crystal; space group; case; theory; result
SiSn; Pmma; -2.4% (100) biaxial strain; vdW-DF-C09; volume 26 Å³ per atom
Sn₄PtTe₁₀ (tin platinum telluride); P3̄m1; pressure: 2 GPa; DFT (r2SCAN); density of states within about 0.4 eV of the Fermi level 0.464 states/eV per atom